Computed values

- trigonal YGa3Al2 (11-20) surface (space group P-3m1), d_slab = 6.8 Å: r²SCAN mean distance to the nearest neighbour 2.711 Å, distance between the film's outermost nuclei 4.605 Å, shortest distance between two atoms 2.607 Å
- tetragonal Sc4RuPd3 (110) surface (space group P4/mmm), d_slab = 9.1 Å: r²SCAN mean distance to the nearest neighbour 2.714 Å, distance between the film's outermost nuclei 6.971 Å, shortest distance between two atoms 2.615 Å
- cubic ZrAuIn (110) surface (space group F-43m), d_slab = 20.4 Å: r²SCAN mean distance to the nearest neighbour 2.779 Å, distance between the film's outermost nuclei 18.30 Å, shortest distance between two atoms 2.739 Å
- MnNi3Zn2 (space group P-3m1), (10-10) surface, 10.4 Å film: GGA-PBEsol mean distance to the nearest neighbour 2.397 Å, distance between the film's outermost nuclei 9.230 Å, shortest distance between two atoms 2.259 Å